Relaxed structures from a DFT study of Na on Zn's site at the Zn core of the 30° Shockley partial in ZnSe (F-43m)

They can include metastable forms and reference structures, such as a clean host or a free molecule. Learned potentials proposed many of the starting structures, and made any amorphous part.

The defect in the dipole's cell (NaSe288Zn287, charge -1), relaxed in r2SCAN:
576
Lattice="21.4935 -19.6491 0.9503 20.2659 19.6491 -1.1305 0 0 16.0278" pbc="T T T"
Se 11.007 9.377 -0.536
Zn 27.24 10.263 -0.522
Se 27.236 12.692 -0.485
Se 15.691 6.11 -0.375
Zn 24.963 6.971 -0.411
Se 17.989 9.383 -0.377
Se 24.939 9.413 -0.429
Zn 13.331 10.177 -0.435
Zn 20.303 10.209 -0.375
Se 13.359 12.647 -0.43
Se 20.315 12.662 -0.356
Zn 15.685 13.463 -0.364
Zn 22.631 13.5 -0.388
Zn 22.729 3.682 -0.259
Se 22.667 6.131 -0.345
Zn 18.002 6.925 -0.341
Se 22.667 15.948 -0.322
Zn 18.074 16.759 -0.273
Se 20.439 2.854 -0.237
Zn 20.605 0.406 -0.072
Zn 27.455 0.44 -0.118
Se 25.202 -0.426 -0.042
Zn 13.694 0.389 -0.03
Se 16.161 -3.695 0.149
Se 23.109 -3.688 0.1
Zn 18.448 -2.869 0.088
Zn 25.421 -2.879 0.118
Se 30.191 -3.618 0.217
Se 13.918 -6.97 0.329
Se 27.866 -6.95 0.251
Zn 30.185 -6.107 0.321
Zn 11.546 -2.866 0.288
Zn 9.292 -6.148 0.539
Se 9.273 -3.731 0.612
Zn 32.541 -2.903 0.561
Se 37.236 -3.724 0.657
Zn 4.725 -2.85 0.745
Se 32.772 -0.417 0.835
Se 39.698 -0.429 0.803
Zn 37.416 0.41 0.841
Se 4.809 -0.401 0.852
Zn 2.544 0.429 0.948
Zn 9.392 0.28 1.048
Se 37.584 2.861 1.051
Zn 5.123 3.677 1.191
Zn 33.073 3.773 1.177
Zn 30.722 0.665 1.308
Se 33.061 6.198 1.262
Se 9.818 2.762 1.365
Se 30.743 3.031 1.434
Zn 7.52 6.899 1.399
Se 12.165 6.045 1.537
Zn 28.411 7.036 1.458
Se 28.405 9.462 1.473
Zn 26.086 13.513 1.532
Zn 12.173 3.536 1.592
Se 26.129 6.163 1.596
Zn 14.48 6.88 1.615
Se 14.495 9.356 1.575
Se 21.467 9.394 1.627
Zn 16.813 10.181 1.624
Zn 23.775 10.229 1.58
Se 16.841 12.645 1.638
Se 23.774 12.671 1.606
Se 16.956 2.848 1.73
Zn 26.168 3.724 1.658
Se 19.187 6.121 1.668
Zn 21.491 6.945 1.656
Zn 19.162 13.475 1.653
Se 19.215 15.932 1.72
Zn 21.541 16.777 1.696
Se 23.898 2.862 1.759
Zn 19.252 3.667 1.753
Se 28.701 -0.403 1.942
Zn 17.145 0.398 1.922
Zn 24.052 0.417 1.941
Se 14.878 -0.428 1.976
Se 21.774 -0.421 1.951
Se 24.254 -16.765 2.102
Zn 19.637 -15.948 2.128
Se 19.626 -3.686 2.101
Se 26.639 -3.672 2.147
Zn 14.972 -2.871 2.141
Zn 21.926 -2.872 2.09
Se 19.703 -13.495 2.205
Se 26.661 -13.502 2.224
Zn 22.025 -12.674 2.187
Se 22.043 -10.216 2.211
Zn 17.411 -9.395 2.246
Zn 24.365 -9.407 2.227
Se 17.383 -6.952 2.229
Se 24.356 -6.944 2.193
Zn 19.687 -6.135 2.181
Zn 26.677 -6.143 2.235
Zn 28.967 -2.877 2.18
Zn 15.114 -12.653 2.283
Se 29.02 -10.26 2.318
Se 15.102 -10.218 2.325
Se 31.351 -6.95 2.346
Zn 12.749 -6.138 2.334
Se 12.703 -3.718 2.286
Zn 31.339 -9.437 2.401
Zn 10.459 -9.388 2.478
Se 10.445 -6.965 2.528
Zn 33.688 -6.177 2.511
Se 33.732 -3.7 2.57
Zn 8.135 -2.824 2.625
Se 5.829 -3.707 2.732
Zn 36.084 -2.903 2.659
Se 36.235 -0.436 2.833
Zn 40.864 0.418 2.811
Zn 33.981 0.454 2.845
Se 1.385 -0.413 2.943
Zn 6.019 0.37 2.861
Se 8.227 -0.464 2.976
Zn 36.469 3.708 3.064
Se 6.265 2.843 3.194
Se 34.146 2.882 3.173
Zn 31.911 7.015 3.282
Zn 8.665 3.506 3.382
Se 8.673 6.035 3.407
Se 29.589 6.229 3.446
Zn 29.564 3.815 3.453
Zn 10.988 6.877 3.518
Se 11.004 9.368 3.468
Zn 27.238 10.264 3.487
Se 27.235 12.692 3.523
Se 13.433 2.799 3.636
Se 15.689 6.102 3.629
Zn 24.957 6.977 3.6
Se 17.988 9.38 3.63
Se 24.936 9.417 3.58
Zn 13.327 10.176 3.567
Zn 20.302 10.207 3.632
Se 13.356 12.651 3.568
Zn 15.685 13.46 3.639
Zn 22.632 13.499 3.619
Se 27.335 2.893 3.68
Zn 15.727 3.637 3.706
Se 22.663 6.135 3.665
Zn 17.999 6.921 3.663
Se 20.316 12.661 3.651
Se 22.669 15.947 3.688
Zn 18.075 16.759 3.73
Se 20.438 2.855 3.773
Zn 22.725 3.688 3.75
Se 11.442 -0.511 3.86
Se 18.321 -0.419 3.945
Zn 20.601 0.407 3.937
Zn 27.508 0.469 3.918
Se 25.257 -0.421 3.954
Zn 13.65 0.325 3.982
Se 20.773 -16.776 4.123
Zn 23.107 -15.948 4.108
Se 23.123 -3.681 4.106
Zn 18.443 -2.867 4.095
Zn 25.435 -2.88 4.13
Se 23.173 -13.488 4.188
Zn 18.56 -12.669 4.215
Zn 25.507 -12.682 4.22
Se 18.567 -10.22 4.245
Se 25.53 -10.214 4.236
Zn 20.882 -9.402 4.214
Se 20.863 -6.948 4.187
Zn 16.21 -6.13 4.233
Zn 23.177 -6.14 4.188
Se 16.154 -3.689 4.153
Se 30.202 -3.622 4.24
Se 16.243 -13.496 4.277
Zn 13.94 -9.397 4.336
Zn 27.861 -9.418 4.303
Se 13.914 -6.965 4.331
Se 27.865 -6.938 4.256
Zn 30.19 -6.122 4.332
Zn 11.562 -2.845 4.327
Se 11.625 -10.207 4.464
Zn 9.287 -6.133 4.551
Se 9.271 -3.723 4.611
Zn 32.557 -2.915 4.572
Se 37.234 -3.725 4.657
Zn 4.726 -2.85 4.755
Se 32.776 -0.421 4.845
Se 39.695 -0.428 4.801
Zn 37.414 0.413 4.843
Se 4.811 -0.401 4.874
Zn 2.548 0.429 4.957
Se 37.582 2.862 5.057
Zn 5.113 3.683 5.182
Zn 33.083 3.785 5.202
Se 33.064 6.204 5.274
Zn 30.754 0.67 5.396
Se 9.898 2.769 5.439
Zn 7.514 6.914 5.375
Se 30.751 3.036 5.461
Se 12.184 6.089 5.543
Zn 28.415 7.025 5.461
Se 28.406 9.451 5.475
Zn 26.091 13.521 5.537
Zn 12.205 3.607 5.59
Se 26.13 6.16 5.6
Zn 14.5 6.9 5.619
Se 14.501 9.371 5.579
Se 21.466 9.398 5.636
Zn 16.819 10.187 5.629
Zn 23.774 10.233 5.59
Se 16.843 12.649 5.643
Se 23.778 12.677 5.615
Se 16.95 2.85 5.734
Zn 26.166 3.724 5.677
Se 19.183 6.123 5.677
Zn 21.487 6.948 5.665
Zn 19.164 13.477 5.658
Se 19.214 15.933 5.724
Zn 21.538 16.778 5.702
Zn 10.273 0.28 5.767
Se 23.901 2.859 5.763
Zn 19.247 3.669 5.76
Se 21.79 -0.418 5.95
Zn 17.143 0.401 5.934
Zn 24.072 0.415 5.935
Se 14.879 -0.432 5.993
Se 28.722 -0.4 5.972
Se 24.249 -16.764 6.109
Zn 19.639 -15.947 6.133
Se 19.631 -3.683 6.105
Zn 21.932 -2.87 6.095
Se 19.702 -13.494 6.212
Se 26.658 -13.498 6.224
Zn 22.026 -12.673 6.195
Se 22.044 -10.214 6.218
Zn 24.366 -9.407 6.236
Se 17.384 -6.95 6.233
Se 24.358 -6.942 6.202
Zn 19.689 -6.133 6.187
Zn 26.681 -6.146 6.249
Se 26.644 -3.671 6.16
Zn 14.981 -2.872 6.158
Zn 28.971 -2.891 6.208
Zn 15.119 -12.648 6.293
Se 29.018 -10.251 6.316
Se 15.102 -10.214 6.33
Zn 17.412 -9.393 6.253
Zn 12.751 -6.155 6.348
Se 12.715 -3.734 6.303
Zn 31.342 -9.443 6.408
Se 31.355 -6.954 6.356
Zn 10.46 -9.398 6.484
Se 10.445 -6.974 6.53
Zn 33.692 -6.184 6.517
Se 33.74 -3.706 6.575
Zn 8.165 -2.856 6.645
Se 5.843 -3.695 6.74
Zn 36.093 -2.907 6.666
Se 36.25 -0.44 6.834
Zn 40.866 0.421 6.81
Se 1.382 -0.413 6.946
Se 8.215 -0.436 6.905
Zn 5.984 0.446 6.871
Zn 34.002 0.45 6.871
Zn 36.472 3.711 7.074
Se 6.276 2.887 7.191
Se 34.151 2.879 7.185
Zn 31.914 7.015 7.303
Zn 8.674 3.624 7.37
Se 8.666 6.105 7.401
Zn 29.563 3.827 7.497
Se 29.589 6.235 7.454
Zn 11 6.889 7.533
Se 11.007 9.378 7.48
Zn 27.238 10.264 7.488
Se 27.235 12.692 7.527
Se 13.444 2.83 7.641
Se 15.69 6.111 7.639
Zn 24.958 6.971 7.61
Se 17.987 9.385 7.639
Se 24.937 9.412 7.586
Zn 13.331 10.177 7.575
Zn 20.301 10.211 7.641
Se 13.36 12.648 7.574
Zn 15.687 13.459 7.647
Zn 22.63 13.501 7.627
Se 27.335 2.897 7.692
Zn 15.747 3.649 7.72
Se 22.663 6.133 7.67
Zn 18.001 6.927 7.674
Se 20.313 12.664 7.659
Se 22.666 15.949 7.694
Zn 18.078 16.758 7.736
Se 20.44 2.855 7.776
Zn 22.728 3.687 7.758
Se 11.451 -0.466 7.938
Se 18.329 -0.42 7.948
Zn 20.608 0.407 7.935
Zn 27.492 0.477 7.95
Se 25.252 -0.423 7.959
Zn 13.692 0.39 7.984
Se 20.772 -16.774 8.129
Zn 23.107 -15.947 8.118
Se 23.124 -3.68 8.113
Zn 18.448 -2.868 8.1
Zn 25.438 -2.883 8.149
Se 23.176 -13.487 8.195
Zn 18.56 -12.668 8.224
Zn 25.512 -12.685 8.23
Se 25.532 -10.217 8.244
Zn 20.881 -9.401 8.222
Se 20.863 -6.947 8.194
Zn 16.213 -6.135 8.24
Zn 23.177 -6.139 8.198
Se 16.162 -3.695 8.161
Se 16.243 -13.494 8.286
Se 18.566 -10.219 8.252
Zn 13.941 -9.402 8.348
Zn 27.865 -9.429 8.315
Se 13.918 -6.973 8.343
Se 27.867 -6.946 8.267
Zn 30.192 -6.128 8.344
Se 30.205 -3.628 8.254
Zn 11.545 -2.866 8.301
Se 11.625 -10.208 8.474
Zn 9.291 -6.148 8.553
Se 9.272 -3.732 8.626
Zn 32.562 -2.915 8.577
Se 37.24 -3.728 8.664
Zn 4.724 -2.849 8.76
Se 32.785 -0.427 8.845
Se 39.715 -0.43 8.802
Zn 37.442 0.42 8.84
Se 4.809 -0.4 8.866
Zn 2.543 0.43 8.962
Zn 9.392 0.28 9.063
Se 37.583 2.867 9.066
Zn 30.719 0.656 9.195
Zn 5.123 3.678 9.204
Zn 33.075 3.758 9.227
Se 33.06 6.187 9.286
Se 9.818 2.762 9.38
Zn 7.519 6.9 9.413
Se 30.738 3.014 9.487
Zn 28.405 7.037 9.466
Se 28.404 9.461 9.478
Zn 26.085 13.513 9.545
Zn 12.172 3.536 9.606
Se 12.165 6.045 9.552
Se 26.13 6.152 9.608
Zn 14.479 6.882 9.63
Se 14.493 9.358 9.588
Se 21.466 9.395 9.642
Zn 16.811 10.183 9.639
Zn 23.774 10.229 9.596
Se 23.773 12.671 9.621
Se 16.955 2.849 9.743
Zn 26.178 3.711 9.714
Se 19.186 6.122 9.683
Zn 21.49 6.945 9.674
Se 16.837 12.647 9.654
Zn 19.159 13.477 9.668
Se 19.21 15.933 9.735
Zn 21.537 16.777 9.711
Se 23.902 2.86 9.77
Zn 19.252 3.668 9.767
Zn 17.145 0.398 9.933
Zn 24.056 0.418 9.936
Se 14.879 -0.428 9.988
Se 21.779 -0.421 9.952
Se 28.718 -0.392 9.989
Se 24.253 -16.764 10.116
Zn 19.638 -15.946 10.141
Se 19.626 -3.686 10.112
Zn 21.926 -2.873 10.102
Se 19.704 -13.494 10.218
Se 26.661 -13.502 10.237
Zn 22.027 -12.672 10.201
Se 22.044 -10.214 10.224
Zn 24.367 -9.406 10.242
Se 17.382 -6.953 10.242
Se 24.359 -6.942 10.208
Zn 19.687 -6.136 10.194
Se 26.65 -3.668 10.172
Zn 14.972 -2.871 10.153
Zn 28.986 -2.89 10.235
Zn 15.112 -12.657 10.308
Se 29.02 -10.26 10.332
Se 15.1 -10.221 10.34
Zn 17.41 -9.397 10.262
Zn 12.749 -6.138 10.347
Zn 26.682 -6.141 10.258
Se 12.703 -3.719 10.299
Zn 31.338 -9.437 10.42
Se 31.352 -6.95 10.37
Zn 10.459 -9.389 10.493
Se 10.445 -6.966 10.54
Zn 33.692 -6.185 10.522
Se 33.747 -3.719 10.573
Zn 8.134 -2.824 10.64
Se 5.828 -3.707 10.746
Zn 36.09 -2.903 10.67
Se 36.296 -0.444 10.815
Zn 40.862 0.417 10.827
Zn 6.017 0.37 10.877
Se 8.226 -0.465 10.991
Se 1.384 -0.413 10.956
Zn 34.042 0.412 10.951
Zn 36.452 3.702 11.088
Se 6.264 2.843 11.208
Se 34.144 2.871 11.209
Zn 31.91 7.02 11.311
Zn 8.664 3.506 11.396
Se 8.672 6.034 11.421
Se 29.581 6.258 11.45
Zn 10.987 6.877 11.532
Se 11.003 9.367 11.484
Zn 27.239 10.263 11.498
Se 27.236 12.691 11.534
Se 13.434 2.799 11.649
Zn 29.584 3.858 11.615
Se 15.688 6.103 11.643
Zn 24.962 6.972 11.617
Se 17.987 9.381 11.645
Se 24.938 9.413 11.592
Zn 13.326 10.176 11.582
Zn 20.301 10.209 11.647
Se 13.353 12.648 11.585
Zn 22.63 13.499 11.634
Se 27.349 2.86 11.707
Zn 15.727 3.637 11.72
Se 22.665 6.13 11.678
Zn 17.999 6.922 11.679
Se 20.313 12.662 11.666
Zn 15.679 13.465 11.657
Se 22.666 15.947 11.703
Zn 18.067 16.759 11.747
Se 20.439 2.853 11.783
Zn 22.728 3.682 11.768
Se 11.443 -0.511 11.873
Zn 20.601 0.405 11.942
Se 18.32 -0.42 11.954
Se 25.2 -0.443 11.959
Zn 13.651 0.324 11.995
Se 20.77 -16.777 12.136
Zn 23.105 -15.949 12.122
Se 23.108 -3.692 12.118
Zn 18.442 -2.868 12.106
Zn 27.435 0.417 12.107
Se 23.173 -13.489 12.201
Zn 18.56 -12.672 12.231
Zn 25.507 -12.682 12.234
Zn 20.88 -9.406 12.228
Se 20.858 -6.953 12.201
Zn 16.21 -6.129 12.246
Zn 23.171 -6.148 12.204
Se 16.153 -3.688 12.165
Zn 25.421 -2.899 12.16
Na 30.496 0.618 12.234
Se 16.246 -13.499 12.295
Se 18.566 -10.222 12.259
Se 25.531 -10.214 12.25
Zn 27.863 -9.415 12.317
Se 13.914 -6.963 12.345
Se 27.871 -6.937 12.273
Se 30.228 -3.597 12.277
Zn 11.563 -2.845 12.34
Zn 13.94 -9.394 12.353
Zn 30.191 -6.087 12.352
Se 11.626 -10.201 12.477
Zn 9.287 -6.133 12.564
Se 9.271 -3.723 12.623
Zn 32.633 -2.862 12.592
Se 37.227 -3.722 12.679
Zn 4.724 -2.851 12.77
Se 39.699 -0.43 12.819
Se 32.875 -0.461 12.853
Se 4.808 -0.402 12.889
Zn 37.412 0.4 12.871
Zn 2.543 0.428 12.974
Se 37.582 2.854 13.072
Zn 5.111 3.681 13.197
Zn 33.009 3.794 13.233
Se 33.075 6.222 13.29
Zn 7.512 6.913 13.389
Se 9.898 2.768 13.452
Se 30.761 3.002 13.506
Zn 28.417 7.033 13.483
Se 28.405 9.46 13.489
Zn 12.206 3.606 13.604
Se 12.184 6.088 13.557
Se 26.134 6.153 13.612
Zn 14.5 6.901 13.634
Se 14.5 9.371 13.595
Se 21.468 9.396 13.648
Zn 16.817 10.19 13.644
Zn 23.777 10.232 13.602
Se 23.779 12.676 13.627
Zn 26.092 13.518 13.551
Se 16.951 2.849 13.747
Zn 26.179 3.71 13.698
Se 19.185 6.121 13.69
Zn 21.491 6.945 13.678
Se 16.84 12.651 13.659
Zn 19.161 13.478 13.674
Se 19.209 15.934 13.741
Zn 21.534 16.778 13.717
Zn 10.274 0.28 13.781
Se 23.901 2.854 13.776
Zn 19.249 3.667 13.773
Zn 17.147 0.4 13.947
Se 14.881 -0.431 14.006
Se 21.767 -0.425 13.963
Se 28.719 -0.38 14.043
Zn 24.046 0.407 13.957
Se 24.246 -16.766 14.124
Zn 19.633 -15.953 14.148
Se 19.623 -3.687 14.118
Zn 21.923 -2.876 14.11
Se 19.701 -13.499 14.226
Se 26.657 -13.499 14.238
Zn 22.024 -12.678 14.209
Se 22.04 -10.221 14.232
Zn 24.362 -9.415 14.25
Se 24.348 -6.955 14.216
Se 17.382 -6.949 14.247
Zn 19.687 -6.135 14.201
Se 26.622 -3.697 14.174
Zn 14.982 -2.871 14.172
Zn 28.916 -2.798 14.198
Zn 15.121 -12.642 14.309
Se 29.017 -10.253 14.33
Se 15.106 -10.207 14.345
Zn 17.414 -9.391 14.267
Zn 26.67 -6.157 14.262
Se 12.715 -3.732 14.317
Zn 31.339 -9.438 14.421
Se 31.352 -6.953 14.37
Zn 12.752 -6.153 14.362
Zn 10.46 -9.394 14.499
Se 10.446 -6.97 14.543
Zn 33.69 -6.187 14.54
Se 33.745 -3.725 14.614
Zn 8.165 -2.857 14.659
Zn 36.08 -2.893 14.69
Se 5.844 -3.697 14.753
Zn 33.961 0.443 14.838
Zn 40.856 0.417 14.834
Se 8.215 -0.437 14.918
Se 36.245 -0.432 14.867
Zn 5.984 0.445 14.885
Se 1.376 -0.413 14.965
Zn 36.459 3.703 15.086
Se 6.276 2.886 15.205
Se 34.152 2.878 15.19
Zn 31.901 7.019 15.303
Zn 8.673 3.624 15.383
Zn 29.578 3.826 15.433
Se 8.666 6.105 15.415
Se 29.579 6.248 15.478
Zn 11 6.889 15.546
Se 13.445 2.829 15.655
Se 27.338 2.891 15.709
Zn 15.748 3.648 15.734
Se 11.452 -0.465 15.951
Se 18.326 -0.421 15.965
Se 20.77 -16.777 16.145
Zn 23.104 -15.949 16.133
Se 23.175 -13.49 16.21
Zn 18.56 -12.671 16.237
Zn 25.511 -12.688 16.244
Zn 20.88 -9.404 16.235
Se 20.858 -6.951 16.208
Zn 23.17 -6.144 16.209
Se 16.247 -13.498 16.299
Se 18.566 -10.221 16.266
Se 25.531 -10.22 16.259
Zn 27.864 -9.429 16.328
Zn 16.213 -6.134 16.254
Zn 13.94 -9.4 16.36
Se 11.625 -10.201 16.488
